Computed values

| formula | symmetry | case | method | remark | result | observed |
|---|---|---|---|---|---|---|
| IrSn | P-3m1 | Ti_Sn, 1 in 18 | r2SCAN+rVV10 | - | substitution energy -0.23 eV | - |
| La4SnSe3 | I4/mmm | - | optPBE-vdW | - | D(E) averaged from about 0.2 eV below to about 0.2 eV above E_F 0.495 states/eV per atom | - |
| SrMgPt2Zn | I-4m2 | (100) surface, 8.3 Å film | LDA | - | E_vac − E_F 3.23 eV | - |
| CoNi5 | P4/mmm | (101) surface, 4.8 Å film | PBEsol | - | computed band gap E_g 0.00 eV | - |
| MoP2 | Cmc21 | - | SG4 | - | D(E) averaged from about 0.4 eV below to about 0.4 eV above E_F 0.182 states/eV per atom | - |
| Mg7InSn2 | I4/mmm | Bi_Sn, 25% Bi | HSE06 | - | D(E) averaged from about 0.4 eV below to about 0.4 eV above E_F 0.254 states/eV per atom | - |
| CuGe2P3 | Cc | Bi_Ge (site 1 of 2), 1 in 12 | HSE06 | - | computed widest DOS gap near the Fermi level E_F 0.211 eV; computed E_gap (HOMO-LUMO) 0.000 eV | undoped CuGe2P3 (phase not stated): band gap 0.9 eV (298 K) |
| Al4Zr2TiO12 | R-3 | - | HSE06 | - | density 4.640 g/cm^3; average nearest-neighbor distance 1.892 angstrom; lattice constant a 4.986 angstrom; unit-cell parameter c 26.44 angstrom; avg. distance from Ti to its 6 NNs 1.975 angstrom; avg. distance from Zr to its 6 NNs 2.093 angstrom | - |
| Ga5Al3As4Sb4 | Cm | neutral Vac_As (site 2 of 4), 32-atom cell | r2SCAN+D4 | - | computed E_gap (HOMO-LUMO) 0.000 eV | - |
| HgZn4STe4 | R3m | (11-20) surface, 8.5 Å film | rev-vdW-DF2 | doubtful: it includes the strain energy of another functional's geometry | surface energy σ 0.27 J/m² | - |
| Ti4Al3 | Cmmm | Zn_Al, 1 in 12 | r2SCAN | - | D(E) averaged from about 0.4 eV below to about 0.4 eV above E_F 0.648 states/eV per atom | - |
| Y2C | P-3m1 | (11-20) surface, 8.9 Å film | HSE06 | - | computed band gap E_g 0.00 eV | bulk Y2C (R-3m): band gap 0 eV (metallic, no gap) |